First-principles data

HSE06 + spin-orbit coupling run on 2H-MoSe2, holes in the valence band finished: S at carrier concentration 1e+18 cm⁻³ and T = 900 K = 646 μV K⁻¹, S at carrier concentration 1e+19 cm⁻³ and T = 900 K = 451 μV K⁻¹, S at carrier concentration 1e+20 cm⁻³ and T = 900 K = 263 μV K⁻¹, S at carrier concentration 1e+21 cm⁻³ and T = 900 K = 118 μV K⁻¹
HSE06 + spin-orbit coupling run on TaLaO4 (#36), n-type conduction finished: S at carrier concentration 1e+18 cm⁻³ and T = 900 K = -763 μV K⁻¹, S at carrier concentration 1e+19 cm⁻³ and T = 900 K = -565 μV K⁻¹, S at carrier concentration 1e+20 cm⁻³ and T = 900 K = -368 μV K⁻¹, S at carrier concentration 1e+21 cm⁻³ and T = 900 K = -178 μV K⁻¹
r²SCAN + spin-orbit coupling run on TiAg2F6 (#136), n-type conduction (remark: The electrons are so heavy that they may hop rather than move in bands, which the calculation assumes) finished: S at carrier concentration 1e+18 cm⁻³ and T = 900 K = -837 μV K⁻¹, S at carrier concentration 1e+19 cm⁻³ and T = 900 K = -639 μV K⁻¹, S at carrier concentration 1e+20 cm⁻³ and T = 900 K = -441 μV K⁻¹, S at carrier concentration 1e+21 cm⁻³ and T = 900 K = -243 μV K⁻¹
r²SCAN+U + spin-orbit coupling run on La2CoAlO6 (R-3), electrons finished: S at carrier concentration 1e+18 cm⁻³ and T = 900 K = -766 μV K⁻¹, S at carrier concentration 1e+19 cm⁻³ and T = 900 K = -567 μV K⁻¹, S at carrier concentration 1e+20 cm⁻³ and T = 900 K = -370 μV K⁻¹, S at carrier concentration 1e+21 cm⁻³ and T = 900 K = -179 μV K⁻¹
r²SCAN + spin-orbit coupling run on Li3AlMo2O14As2 (#2), n-type conduction finished: S at carrier concentration 1e+18 cm⁻³ and T = 900 K = -798 μV K⁻¹, S at carrier concentration 1e+19 cm⁻³ and T = 900 K = -599 μV K⁻¹, S at carrier concentration 1e+20 cm⁻³ and T = 900 K = -401 μV K⁻¹, S at carrier concentration 1e+21 cm⁻³ and T = 900 K = -202 μV K⁻¹
HSE06 + spin-orbit coupling run on PtMgO3 (#161), holes in the valence band finished: S at carrier concentration 1e+18 cm⁻³ and T = 900 K = 812 μV K⁻¹, S at carrier concentration 1e+19 cm⁻³ and T = 900 K = 614 μV K⁻¹, S at carrier concentration 1e+20 cm⁻³ and T = 900 K = 416 μV K⁻¹, S at carrier concentration 1e+21 cm⁻³ and T = 900 K = 219 μV K⁻¹
HSE06 + spin-orbit coupling run on C20H12FeN8Pt (#2), n-type conduction (remark: The electrons are so heavy that they may hop rather than move in bands, which the calculation assumes) finished: S at carrier concentration 1e+18 cm⁻³ and T = 900 K = -740 μV K⁻¹, S at carrier concentration 1e+19 cm⁻³ and T = 900 K = -542 μV K⁻¹, S at carrier concentration 1e+20 cm⁻³ and T = 900 K = -342 μV K⁻¹, S at carrier concentration 1e+21 cm⁻³ and T = 900 K = -128 μV K⁻¹
r²SCAN + spin-orbit coupling run on Sr(NO3)2 (Pa-3), holes (remark: The holes are so heavy that they may hop rather than move in bands, which the calculation assumes) finished: S at carrier concentration 1e+18 cm⁻³ and T = 900 K = 876 μV K⁻¹, S at carrier concentration 1e+19 cm⁻³ and T = 900 K = 678 μV K⁻¹, S at carrier concentration 1e+20 cm⁻³ and T = 900 K = 479 μV K⁻¹, S at carrier concentration 1e+21 cm⁻³ and T = 900 K = 281 μV K⁻¹
HSE06 + spin-orbit coupling run on AlSiCN (P3m1), electrons finished: S at carrier concentration 1e+18 cm⁻³ and T = 900 K = -707 μV K⁻¹, S at carrier concentration 1e+19 cm⁻³ and T = 900 K = -509 μV K⁻¹, S at carrier concentration 1e+20 cm⁻³ and T = 900 K = -315 μV K⁻¹, S at carrier concentration 1e+21 cm⁻³ and T = 900 K = -141 μV K⁻¹
r²SCAN + spin-orbit coupling run on monoclinic RbH2PO4 (#11), n-type conduction finished: S at carrier concentration 1e+18 cm⁻³ and T = 900 K = -546 μV K⁻¹, S at carrier concentration 1e+19 cm⁻³ and T = 900 K = -349 μV K⁻¹, S at carrier concentration 1e+20 cm⁻³ and T = 900 K = -165 μV K⁻¹
HSE06 + spin-orbit coupling run on tetragonal Ru2Si3, n-type conduction finished: S at carrier concentration 1e+18 cm⁻³ and T = 900 K = -304 μV K⁻¹, S at carrier concentration 1e+19 cm⁻³ and T = 900 K = -503 μV K⁻¹, S at carrier concentration 1e+20 cm⁻³ and T = 900 K = -315 μV K⁻¹, S at carrier concentration 1e+21 cm⁻³ and T = 900 K = -136 μV K⁻¹
HSE06 + spin-orbit coupling run on AuK5P2 (#194), n-type conduction finished: S at carrier concentration 1e+18 cm⁻³ and T = 900 K = -497 μV K⁻¹, S at carrier concentration 1e+19 cm⁻³ and T = 900 K = -304 μV K⁻¹, S at carrier concentration 1e+20 cm⁻³ and T = 900 K = -134 μV K⁻¹
r²SCAN + spin-orbit coupling run on Sr3BaGe2 (#26), holes in the valence band (remark: The undoped crystal's own electrons and holes change the coefficient by 10 μV/K or more up to 10¹⁸ per cm³ at 600 K and up to 10¹⁹ at 900 K, and the second set's often at heavier doping and lower temperature too. Those values, of which some even have their sign reversed, hang on the gap, and on giving electrons and holes the same relaxation time. r2SCAN usually makes a gap too narrow. HSE06 gives these bands a gap of 0.54 eV) finished: S at carrier concentration 1e+18 cm⁻³ and T = 900 K = -120 μV K⁻¹, S at carrier concentration 1e+19 cm⁻³ and T = 900 K = 85 μV K⁻¹, S at carrier concentration 1e+20 cm⁻³ and T = 900 K = 232 μV K⁻¹, S at carrier concentration 1e+21 cm⁻³ and T = 900 K = 109 μV K⁻¹
HSE06 + spin-orbit coupling run on CaTa2O11P2 (#15), holes in the valence band finished: S at carrier concentration 1e+18 cm⁻³ and T = 900 K = 798 μV K⁻¹, S at carrier concentration 1e+19 cm⁻³ and T = 900 K = 600 μV K⁻¹, S at carrier concentration 1e+20 cm⁻³ and T = 900 K = 402 μV K⁻¹, S at carrier concentration 1e+21 cm⁻³ and T = 900 K = 214 μV K⁻¹
r²SCAN + spin-orbit coupling run on C12H6N4O2Zn (#7), n-type conduction (remark: The electrons are so heavy that they may hop rather than move in bands, which the calculation assumes) finished: S at carrier concentration 1e+18 cm⁻³ and T = 900 K = -753 μV K⁻¹, S at carrier concentration 1e+19 cm⁻³ and T = 900 K = -554 μV K⁻¹, S at carrier concentration 1e+20 cm⁻³ and T = 900 K = -355 μV K⁻¹, S at carrier concentration 1e+21 cm⁻³ and T = 900 K = -148 μV K⁻¹
HSE06 + spin-orbit coupling run on GeTe2O6 (#14), n-type conduction finished: S at carrier concentration 1e+18 cm⁻³ and T = 900 K = -779 μV K⁻¹, S at carrier concentration 1e+19 cm⁻³ and T = 900 K = -580 μV K⁻¹, S at carrier concentration 1e+20 cm⁻³ and T = 900 K = -382 μV K⁻¹, S at carrier concentration 1e+21 cm⁻³ and T = 900 K = -183 μV K⁻¹